{"compound": "CrMn2SbN", "space_group": "P4/mmm, no. 123", "method": "r2SCAN meta-GGA", "abs. cross section per particle volume (small sphere in water, 400–700 nm) [μm²/μm³]": 15, "abs. cross section per particle volume (small sphere in water, 700–1350 nm) [μm²/μm³]": 5.5}
{"compound": "Ba3ZnNb2O9", "space_group": "P-3m1, no. 164", "method": "r2SCAN meta-GGA", "electron effective mass [m_0]": 1.20}
{"compound": "HgAl2Se3", "space_group": "C2/m, no. 12", "method": "r²SCAN+rVV10", "theoretical spin-orbit-corrected direct band-gap energy [eV]": 1.75}
{"compound": "CsCl-type PrMg", "method": "r2SCAN meta-GGA", "Pr 5d contribution to N(E_F) in states per eV per Pr atom": 1.73}
{"compound": "La5CoIn", "space_group": "P4/mmm, no. 123", "method": "r2SCAN meta-GGA", "V_zz(Co) [×10²¹ V/m²]": -0.11, "η_Q(Co)": 0.00, "magnitude of C_Q(Co) [MHz]": 1.11, "highest Co NQR frequency [MHz]": 0.237, "V_zz(In) [×10²¹ V/m²]": -0.84, "η_Q(In)": 0.00}
{"compound": "V10Fe", "space_group": "C2/m, no. 12", "method": "r2SCAN meta-GGA", "formation enthalpy [eV per atom]": -0.03}
{"compound": "L10 MnGa", "space_group": "P4/mmm", "method": "r2SCAN meta-GGA", "reflectance (λ = 450 nm) [%]": 47, "reflectance (λ = 550 nm) [%]": 46, "reflectance (λ = 633 nm) [%]": 49, "reflectance (λ = 650 nm) [%]": 50}
{"compound": "SrCa2AlO", "space_group": "P4/mmm, no. 123", "method": "r2SCAN meta-GGA", "V_zz(Sr) [×10²¹ V/m²]": -2.27, "η_Q(Sr)": 0.00, "magnitude of C_Q(Sr) [MHz]": 16.8, "highest Sr NQR frequency [MHz]": 2.80, "V_zz(Ca) [×10²¹ V/m²]": -4.09, "η_Q(Ca)": 0.20}